Simulation summary

crystal & symmetry & case & functional & result & observed \\
\hline
wurtzite BN & - & +3% (0001) biaxial strain & GW (G0W0 from PBE) & calculated band gap 6.93 eV & unstrained BN (phase not stated): band gap = 6.4 eV (300 K, indirect) \\
TaNbO5 & Pmm2 & - & SevenNet-0 (machine-learned potential) & volume 14.4 Å³/atom & - \\